DFT results

MACE-MPA-0 (machine-learned potential) run on Zn8Sn3GeO16 in Cm finished: formation energy from the elements = -1.56 eV/atom
hybrid DFT (HSE06) run on Ti-Pd-Au compound Ti6PdAu in Pm-3 (remark: doubtful: it includes the strain energy of another functional's geometry) finished: formation energy from the elements = -0.35 eV/atom
DFT-PBEsol run on Cs4Ag2TaNbSe8 in F222 finished: formation energy from the elements = -0.94 eV/atom
DFT-PBEsol run on InPS in P21/m finished: formation energy from the elements = -0.29 eV/atom
hybrid DFT (HSE06) run on HfNb3 in Fm-3m (remark: doubtful: it includes the strain energy of another functional's geometry) finished: formation energy from the elements = 0.12 eV/atom
hybrid DFT (HSE06) run on niobium boride (NbB3) in R-3m finished: formation energy from the elements = -0.44 eV/atom
hybrid DFT (HSE06) run on copper germanide (Cu7Ge) in Fm-3m finished: formation energy from the elements = -0.01 eV/atom
DFT (LDA) run on W2S3O3 in C2/m (remark: doubtful: it includes the strain energy of another functional's geometry) finished: formation energy from the elements = -1.27 eV/atom
DFT (r2SCAN) run on Ca2OTe in I-42d finished: formation energy from the elements = -2.38 eV/atom
TM run on silver calcium arsenide (Ag4CaAs2) in R-3m finished: formation energy from the elements = -0.31 eV/atom
vdW-DF-C09 run on sodium lithium yttrium antimonide (NaLi2YSb2) in P-3m1 finished: formation energy from the elements = -0.82 eV/atom
hybrid DFT (HSE06) run on Ni-Al compound Ni2Al3 in P63/mmc (remark: doubtful: it includes the strain energy of another functional's geometry) finished: formation energy from the elements = -0.37 eV/atom; vs measured: Ni2Al3 (P-3m1): formation enthalpy = -67.5 kcal/mol (298 K)
PET-OMat-S (machine-learned potential) run on Zr-Ru-Sn compound Zr2Ru3Sn in P-3m1 finished: formation energy from the elements = -0.60 eV/atom
DFT (r2SCAN) run on La2Te3 in R-3c finished: formation energy from the elements = -1.80 eV/atom; vs measured: La2Te3 (I-43d): formation enthalpy = -187.5 kcal/mol (298 K)
DFT-PBEsol run on Na4H4TeS3 in Cm finished: formation energy from the elements = -0.49 eV/atom
DFT (r2SCAN) run on Sr-Cu-Zn-Ga compound SrCuZnGa2 in I-4m2 finished: formation energy from the elements = -0.36 eV/atom
hybrid DFT (HSE06) run on Y-Ru-Au compound Y3Ru2Au in P4/mmm (remark: doubtful: it includes the strain energy of another functional's geometry) finished: formation energy from the elements = -0.64 eV/atom
MACE-MPA-0 (machine-learned potential) run on Na3ReO4 in I-42m finished: formation energy from the elements = -1.74 eV/atom
DFT (LDA) run on sodium calcium phosphide (NaCaP) in F-43m finished: formation energy from the elements = -0.86 eV/atom
DFT-PBEsol run on SrCaSc2As2O2 in Pm (remark: doubtful: it relaxed to a cell whose proportions differ from the given one's by over 8%) finished: formation energy from the elements = -2.14 eV/atom
MACE-MPA-0 (machine-learned potential) run on Cu2CdGeS2Te2 in C2 finished: formation energy from the elements = -0.29 eV/atom
MS2 run on zirconium gallium silicide (Zr4GaSi) in I422 (remark: doubtful: it includes the strain energy of another functional's geometry) finished: formation energy from the elements = -0.65 eV/atom
DFT (LDA) run on Nb-Co-Al compound NbCo4Al in F-43m finished: formation energy from the elements = -0.29 eV/atom
DFT (r2SCAN) run on LaCuSb in P-6m2 finished: formation energy from the elements = -0.90 eV/atom